PBE+D3(BJ) run on Ta₂SSe₃ (space group P3m1), As atom occupying a Se lattice site (AsSe) (site 3 of 3), 1 of 12 replaced finished: substitution energy = 1.6 eV
SCAN run on CaIn₂ (space group P6₃/mmc), Sr atom occupying a Ca lattice site (SrCa), 1 of 12 replaced (remark: doubtful: it includes the strain energy of another functional's geometry) finished: substitution energy = -0.1 eV